adsorbate-free β-Ga2O3(010), O atom (in ClMoO2; bonded to Mo) of reacted MoO2Cl2 (split into ClMoO2 (on Ga and O) and Cl (on Ga)), surface concentration Γ = 0.73 nm⁻²
functional: PBEsol ΔSCF on r²SCAN+rVV10 geometries
remark: its lab check passed, but had no case like this; the surface is metastable, as it has a lower form; other products may be lower; less sure, as electrons probably drifted into a level that the hole pulls down
O 1s core-level binding energy (CLBE, from the surface's pre-adsorption vacuum level, aligned to one measured peak): 536.88 eV
XPS chemical shift of O 1s from the substrate component: 0.45 eV

wurtzite AlN in P63mc, Mg on Al's site next to Ti on Al's site, charge -1, spin 1/2, about Cs symmetry, nucleus: Mg with 4 N at 2.01 to 2.07 Å, part of the defect, 3.0 Å from the atom with the most spin
functional: PBEsol on HSE06 geometries
e²qQ/h for ²⁵Mg: 6.17 MHz
local spin population from Voronoi analysis: 0.006 electrons